{"formula": "Pt4GeSi", "sg": "P4/mmm", "case": "neutral Pt-on-Ge antisite, 24-atom cell", "xc": "BEEF-vdW", "D(E) averaged from about 0.4 eV below to about 0.4 eV above E_F [states/eV per atom]": 0.406}
{"formula": "rhombohedral Au₆BaGe (101̄0) surface", "sg": "No. 166", "case": "9.8 Å film", "xc": "HSE", "work function Φ [eV]": 3.72}
{"formula": "monoclinic BiLa₃Te₂", "sg": "No. 12", "xc": "r²SCAN", "volume per atom [Å³/atom]": 35.2}
{"formula": "trigonal Zn₃Cd₄MgO₈", "sg": "No. 156", "case": "neutral Zn_Cd defect (site 2 of 4), 48-atom cell", "xc": "GGA-PBEsol", "theoretical HOMO-LUMO gap [eV]": 0.000}
{"formula": "Ta2WTiC4", "sg": "I-4m2", "case": "(100) surface, 8.8 Å film", "xc": "GGA-PBEsol", "theoretical energy band gap [eV]": 0.00}
{"formula": "triclinic AlLa₄SbSeS", "sg": "No. 2", "xc": "GGA-PBEsol", "enthalpy of formation [eV per atom]": -1.35}
{"formula": "γ-Mg₂SiO₄", "xc": "MS1", "theoretical maximum gap around the Fermi energy [eV]": 5.872, "theoretical HOMO-LUMO gap [eV]": 5.872, "measured": "Mg2SiO4 (forsterite, Pnma): band gap = 8.8 eV"}
{"formula": "rhombohedral VTi₃Te₈", "sg": "No. 166", "xc": "HSE06+D3(BJ)", "remark": "doubtful: the cells may be in different spin or electronic states, so their differences needn't come from the stated change", "net spin moment [Bohr magnetons per atom]": 0.14}
{"formula": "monoclinic CdZnBe₂STe₃", "sg": "No. 5", "xc": "PBE0", "theoretical energy band gap [eV]": 2.80}
{"formula": "Ge2Si5C", "sg": "I-4", "xc": "PBE0", "volume per atom [Å³/atom]": 17.5}
{"formula": "monoclinic Al₅Cu₂Ag₃", "sg": "No. 8", "case": "Ga_Al defect (next to 1 Ag, 6 Al and 5 Cu), 1 in 15", "xc": "r²SCAN", "D(E) averaged from about 0.4 eV below to about 0.4 eV above E_F [states/eV per atom]": 0.244}
{"formula": "trigonal CrMo₂VN₄", "sg": "No. 156", "case": "neutral vanadium-on-Mo antisite defect (site 1 of 2), 32-atom cell, from the pure elements", "xc": "HSE", "remark": "doubtful: it includes the strain energy of another functional's geometry", "ΔE_f [eV]": -4.27}
{"formula": "Heusler SnPd₂Mn", "xc": "HSE", "theoretical energy band gap [eV]": 0.00}
{"formula": "orthorhombic Mo₂TaTi (0 0 1) surface", "sg": "No. 63", "case": "9.0 Å film", "xc": "SOGGA", "work function Φ [eV]": 4.62}
{"formula": "rhombohedral ordered Hg₀.₆Zn₀.₄Te (112̄0) surface", "sg": "No. 160", "case": "9.0 Å film", "xc": "GGA-PBEsol", "ionization potential (IP) [eV]": 5.03}
{"formula": "trigonal AlAu", "sg": "No. 162", "case": "Sn_Al defect, 1 in 18", "xc": "HSE03", "D(E) averaged from about 0.4 eV below to about 0.4 eV above E_F [states/eV per atom]": 0.172}
{"formula": "monoclinic RuSrSi₂ (1 0 0) surface", "sg": "No. 11", "case": "9.0 Å film", "xc": "GGA-PBEsol", "surface energy per unit area [J/m²]": 1.15}
{"formula": "Ge₄SeSTe₂", "case": "ultrathin sheet", "xc": "HSE12", "theoretical energy band gap [eV]": 1.07}
{"formula": "orthorhombic SnCs₂Br₃ClI₂", "sg": "No. 42", "xc": "rSCAN", "remark": "doubtful", "orientationally averaged effective hole mass (harmonic average) [m_e]": 1.102}
{"formula": "Pt3Ni2Au", "sg": "P4/mmm", "xc": "GGA-PBEsol", "enthalpy of formation [eV per atom]": -0.03}
{"formula": "CuIn4", "sg": "C2/m", "case": "neutral N interstitial, 30-atom cell", "xc": "r²SCAN", "D(E) averaged from about 0.4 eV below to about 0.4 eV above E_F [states/eV per atom]": 0.362}
{"formula": "tetragonal Cd₄BeS₅", "sg": "No. 82", "xc": "GW (G0W0 from PBEsol)", "theoretical energy band gap [eV]": 2.41}
{"formula": "CrAsSe", "sg": "P213", "case": "(001) surface, 12.1 Å film", "xc": "HSE12", "remark": "doubtful: the run may have ended in a false, metastable or unconverged electronic or spin state", "E_vac − E_CBM [eV]": 4.20}
{"formula": "tetragonal ThOPo", "sg": "No. 129", "case": "ultrathin sheet, 1 layer", "xc": "HSE06+D3(BJ)", "electron band mass [m_e]": 0.24}